First-principles data

crystal  space group  case  theory  remark  result
tetragonal ordered In₀.₅Sc₀.₅N  P-4m2  -  PBE  -  crystal density 5.081 g cm⁻³; nearest-neighbor distance averaged over all atoms 2.133 angstrom; lattice constant a 3.535 angstrom; cell parameter along the c axis 4.910 angstrom; ⟨d⟩ from the Sc site to its 4 NNs 2.112 angstrom
tetragonal TiCoAgAl  P4mm  -1.2% (001) biaxial strain  PBEsol  -  out-of-plane strain normal to (001) 1.937 %
trigonal ordered InTe₀.₂₅Se₀.₅S₀.₂₅  P3m1  P3m1-ordered, unlike-pair fraction 12%  LDA  doubtful: it includes the strain energy of another functional's geometry  formation energy -0.46 eV atom⁻¹
L12 TiPd3  Pm-3m  -  r²SCAN+rVV10  -  mean magnitude of the group velocity on the Fermi surface 2.788 10⁵ m/s
rhombohedral ordered Mg₀.₄Cd₀.₆O  R3m  -  MACE-MPA-0 (machine-learned potential)  -  mean atomic volume 15.1 A^3/atom
InGaAlN3  Imm2  +1.2% biaxial strain in the (001) plane  PET-OMat-S (machine-learned potential)  -  mean atomic volume 12.8 A^3/atom
orthorhombic HfNb₃N₄  Imm2  +2% (100) biaxial strain  r2SCAN  -  lattice constant a 2.968 angstrom; lattice parameter b 11.32 angstrom; cell parameter along the c axis 5.316 angstrom; crystal density 9.545 g cm⁻³; nearest-neighbor distance averaged over all atoms 2.226 angstrom; minimum first-shell distance around Hf 2.257 angstrom
Mg7Li  P-6m2  -1% biaxial strain in the (0001) plane  PBEsol  -  mean atomic volume 21.6 A^3/atom